First-principles data

formula & space group & system & functional & remark & result \\
\hline
Ti-Cu-Al compound TiCuAl$_3$ & P3m1 & (11$\bar{2}$0)-oriented surface, 6.2 Å film & DFT (PBE) & - & DOS within ~0.2 eV of E$_F$ 0.782 states/eV per atom \\
L1₁-ordered PtCu & - & (11$\bar{2}$0)-oriented surface, 5.5 Å film & DFT (PBEsol) & doubtful & DOS within ~0.2 eV of E$_F$ 0.726 states/eV per atom \\
Li-In-Ga compound Li$_3$InGa & R3m & (11$\bar{2}$0)-oriented surface, 9.0 Å film & DFT (PBEsol) & - & DOS within ~0.2 eV of E$_F$ 0.310 states/eV per atom \\
VB & - & (001) film, about 9 Å thick, with Ni for the outermost V & DFT (PBEsol) & - & DOS within ~0.2 eV of E$_F$ 0.550 states/eV per atom \\
ordered Hf$_{0.5}$Zr$_{0.5}$N & P4/mmm & (1 1 0)-oriented surface, 4.6 Å film & DFT (PBE) & - & DOS within ~0.2 eV of E$_F$ 0.509 states/eV per atom \\
Fe2CoAu & Pmmm & (110) surface, 8.7 Å film & DFT (PBE) & - & DOS within ~0.2 eV of E$_F$ 0.973 states/eV per atom; largest atomic spin magnetic moment 2.810 Bohr magnetons \\
In2GaS4 & P3m1 & sheet, 2 layers & PBEsol+D3(BJ) & - & DOS within ~0.2 eV of E$_F$ 0.420 states/eV per atom \\
NbW & Cmmm & (100) surface, 8.1 Å film & DFT (PBE) & - & DOS within ~0.2 eV of E$_F$ 1.036 states/eV per atom \\
tantalum germanide TaGe$_2$ & - & film with its surfaces parallel to the (0001) planes, about 9 Å thick, with As for the outermost Ge & DFT (LDA) & - & DOS within ~0.2 eV of E$_F$ 0.446 states/eV per atom \\
cobalt nickel silicide Co$_2$NiSi$_6$ & I4/mmm & (1 0 0)-oriented surface, 7.6 Å film & DFT (PBE) & - & DOS within ~0.2 eV of E$_F$ 0.521 states/eV per atom \\
Si3CGe2 & I-4m2 & - & DFT (PBE) & doubtful & DOS within ~0.2 eV of E$_F$ 0.080 states/eV per atom \\
ordered Sn$_{0.25}$Ge$_{0.75}$ & R3m & - & DFT (PBEsol) & - & DOS within ~0.2 eV of E$_F$ 0.085 states/eV per atom \\
Ti-Pb compound Ti$_3$Pb & - & film with its surfaces parallel to the (0001) planes, about 10 Å thick & DFT (PBEsol) & doubtful: a missing or small moment may come from starting with too little spin, or none & DOS within ~0.2 eV of E$_F$ 1.552 states/eV per atom \\
Fe2P-type Pd$_2$Si & - & (10$\bar{1}$0)-oriented surface, 11.3 Å film & DFT (PBE) & - & DOS within ~0.2 eV of E$_F$ 0.280 states/eV per atom \\
ZrCuSiAs & P4/nmm & (1 0 0)-oriented surface, 3.6 Å film & WC & - & DOS within ~0.2 eV of E$_F$ 0.664 states/eV per atom \\
Ta-Nb compound Ta$_5$Nb & P2/m & (1 0 0)-oriented surface, 11.4 Å film & DFT (r2SCAN) & - & DOS within ~0.2 eV of E$_F$ 1.053 states/eV per atom \\
fluorite-type NiSi$_2$ & - & (1 1 0)-oriented surface, 11.5 Å film & DFT (PBEsol) & - & DOS within ~0.2 eV of E$_F$ 0.265 states/eV per atom \\
WCTe & Cmc2$_1$ & 2D form, 2 layers & PBE+D3(BJ) & - & DOS within ~0.2 eV of E$_F$ 0.464 states/eV per atom \\
vanadium cobalt silicide VCoSi & Pnma & (1 0 0)-oriented surface, 8.9 Å film & WC & - & DOS within ~0.2 eV of E$_F$ 0.800 states/eV per atom \\
Pd-In compound PdIn$_2$ & I4/mmm & - & DFT (r2SCAN) & - & DOS within ~0.2 eV of E$_F$ 0.232 states/eV per atom; avg. Fermi velocity v$_F$ 11.87 10⁵ m/s \\
Cr$_2$SbTe & P$\bar{6}$m2 & - & DFT (r2SCAN) & - & DOS within ~0.2 eV of E$_F$ 0.328 states/eV per atom; avg. Fermi velocity v$_F$ 4.806 10⁵ m/s; spin polarization near the Fermi level 44.21 %; largest atomic spin magnetic moment 3.537 Bohr magnetons \\
tantalum lead selenide TaPbSe$_2$ & P$\bar{6}$m2 & (11$\bar{2}$0)-oriented surface, 5.1 Å film & DFT (PBE) & - & DOS within ~0.2 eV of E$_F$ 0.550 states/eV per atom \\
Ta-W compound TaW$_6$ & Fmmm & (0 1 0)-oriented surface, 9.0 Å film & DFT (PBEsol) & - & DOS within ~0.2 eV of E$_F$ 0.736 states/eV per atom \\
titanium silicide TiSi & Cmmm & (0 1 0)-oriented surface, 4.1 Å film & DFT (PBE) & - & DOS within ~0.2 eV of E$_F$ 0.495 states/eV per atom \\